Q: What does transition-state theory on r²SCAN+rVV10 give for the reaction [C4H10O2Si]H* + RuO4 → [C4H10O2Si]ORuO2(OH)* at a full inhibitor layer of butyltrihydroxysilane (bound by Si(nBu)(OH)3 + H* → SiC4H11O2* + H2O; 2.8 per nm²) on amorphous SiO2 with 4.1×10¹⁴ OH/cm² (1.45 nm² cell, gas at 10 Pa) (remark: not checked against measurements; one patch of a glass that a learned potential made; the product can fall back, so it assumes a further step that takes 1 s; the slab has a lower form; with estimated vibrations)?
A: The log10 of the net turnover frequency in s⁻¹ at 150 °C, neglecting competing reactions is -7.1, the log10 of the net turnover frequency in s⁻¹ at 250 °C, neglecting competing reactions is -5.6 and the log10 of the net turnover frequency in s⁻¹ at 350 °C, neglecting competing reactions is -5.9.

Q: What does transition-state theory on optB88-vdW//r²SCAN+rVV10 give for the reaction C4H10O3P* + H* → C4H10 + HO3P* at a full inhibitor layer of butylphosphonic acid (bound by BuPO3H2 + OH* → PC4H10O3* + H2O; 5.4 per nm²) on amorphous Al2O3 with 7.2×10¹⁴ OH/cm² (1.11 nm² cell) (remark: r2SCAN+rVV10 missed its lab check on layers' densities and losses; a higher saddle may lie on the way; one patch of a glass that a learned potential made; other bonds change too; the loss may only thin the layer; the slab has a lower form; with estimated vibrations)?
A: The log10 of the net turnover frequency in s⁻¹ at 150 °C, neglecting competing reactions is -26.3, the log10 of the net turnover frequency in s⁻¹ at 250 °C, neglecting competing reactions is -18.8, the log10 of the net turnover frequency in s⁻¹ at 350 °C, neglecting competing reactions is -13.7 and the log10 of the net turnover frequency in s⁻¹ at 450 °C, neglecting competing reactions is -10.0.

Task: estimate the transition-state theory on optB88-vdW//r²SCAN+rVV10 result for the reaction Hf(NMe2)4 → C8H23HfN4* + H* (by C-H scission; Hf(NMe2)4 = tetrakis(dimethylamido)hafnium) at a full inhibitor layer of butanoic acid (bound by nPrCOOH → C4H7O2* + ½ H2; 6.3 per nm²), less one molecule per cell, on Ru (0001), bare (1.57 nm² cell, gas at 10 Pa) (remark: not checked against measurements; a product has no bond to the surface, and might desorb; assumes that the H is carried off; with estimated vibrations).
Answer: log10 of the net turnover frequency in s⁻¹ at 150 °C, neglecting competing reactions -24.3, log10 of the net turnover frequency in s⁻¹ at 250 °C, neglecting competing reactions -20.9 and log10 of the net turnover frequency in s⁻¹ at 350 °C, neglecting competing reactions -18.6

Task: estimate the transition-state theory on ωB97M-V//r²SCAN+rVV10 result for the reaction C11H19O2* + H* → Hthd at a full inhibitor layer of 2,2,6,6-tetramethyl-3,5-heptanedione (enol) (bound by Hthd + NH2* → C11H19O2* + NH3; 1.7 per nm²) on amorphous Si3N4 with 4.3×10¹⁴ cm⁻² NH2 and 4.3×10¹⁴ cm⁻² NH (1.16 nm² cell) (remark: r2SCAN+rVV10 missed its lab check on layers' densities and losses; its edge-sharing tetrahedra may be unusually reactive; no saddle was found; one patch of a glass that a learned potential made; the slab has a lower form).
Answer: log10 of the net turnover frequency in s⁻¹ at 150 °C, neglecting competing reactions -30.6, log10 of the net turnover frequency in s⁻¹ at 250 °C, neglecting competing reactions -21.2, log10 of the net turnover frequency in s⁻¹ at 350 °C, neglecting competing reactions -14.8 and log10 of the net turnover frequency in s⁻¹ at 450 °C, neglecting competing reactions -10.2

Task: estimate the transition-state theory on optB88-vdW//r²SCAN+rVV10 result for the reaction BuSH → SH* + C4H9* (BuSH = butanethiol) on Cu (110), bare (1.08 nm² cell, gas at 10 Pa) (remark: r2SCAN+rVV10 missed its lab check on sticking probabilities; the product can fall back, so it assumes a further step that takes 1 s; with estimated vibrations).
Answer: log10 of the net turnover frequency in s⁻¹ at 150 °C, neglecting competing reactions 0.3, log10 of the net turnover frequency in s⁻¹ at 250 °C, neglecting competing reactions 0.2, log10 of the net turnover frequency in s⁻¹ at 350 °C, neglecting competing reactions -0.6 and log10 of the net turnover frequency in s⁻¹ at 450 °C, neglecting competing reactions -2.3

Q: What does transition-state theory on optB88-vdW//r²SCAN+rVV10 give for the reaction Ru(tmm)(CO)3 → Ru(tmm)(CO)3* (between the inhibitors; Ru(tmm)(CO)3 = tricarbonyl(trimethylenemethane)ruthenium) at a full inhibitor layer of ethanol (bound by EtOH → C2H5O* + ½ H2; 6.7 per nm²), less one molecule per cell, on W (110), bare (1.48 nm² cell, gas at 10 Pa) (remark: not checked against measurements; a structure isn't fully relaxed; from a constrained structure, not a true saddle; the inhibitors move aside, over an unknown barrier; the reference layer relaxed to a lower form; the top may be a constrained point on the way into the layer; with estimated vibrations)?
A: The log10 of the net turnover frequency in s⁻¹ at 150 °C, neglecting competing reactions is -14.6, the log10 of the net turnover frequency in s⁻¹ at 250 °C, neglecting competing reactions is -12.4 and the log10 of the net turnover frequency in s⁻¹ at 350 °C, neglecting competing reactions is -10.9.

Task: estimate the transition-state theory on rev-vdW-DF2//r²SCAN+rVV10 result for the reaction MoO2Cl2 → MoO2Cl* + Cl* at a full inhibitor layer of methanethiol (bound by MeSH → CH3S* + ½ H2; 7.8 per nm²), less one molecule per cell, on Mo (110), bare (1.54 nm² cell, gas at 10 Pa) (remark: not checked against measurements; a product has no bond to the surface, and might desorb; its electronic state is in doubt; the product can fall back, so it assumes a further step that takes 1 s; with estimated vibrations).
Answer: log10 of the net turnover frequency in s⁻¹ at 250 °C, neglecting competing reactions -16.4, log10 of the net turnover frequency in s⁻¹ at 400 °C, neglecting competing reactions -12.7 and log10 of the net turnover frequency in s⁻¹ at 550 °C, neglecting competing reactions -12.1

Q: What does transition-state theory on ωB97M-V//r²SCAN+rVV10 give for the reaction O-H* + Hf(OtBu)4 → O-Hf(OtBu)3* + tBuOH (Hf(OtBu)4 = tetrakis(tert-butoxo)hafnium) at a full inhibitor layer of acetylacetone (enol) (bound by Hacac + OH* → C5H7O2* + H2O; 3.3 per nm²) on amorphous HfO2 with 6.7×10¹⁴ OH/cm² (1.19 nm² cell, gas at 10 Pa) (remark: not checked against measurements; crowded by its periodic images; from a constrained structure, not a true saddle; one patch of a glass that a learned potential made; the final products' energy is unknown; with estimated vibrations)?
A: The log10 of the net turnover frequency in s⁻¹ at 150 °C, neglecting competing reactions is -44.4, the log10 of the net turnover frequency in s⁻¹ at 250 °C, neglecting competing reactions is -37.5 and the log10 of the net turnover frequency in s⁻¹ at 350 °C, neglecting competing reactions is -32.8.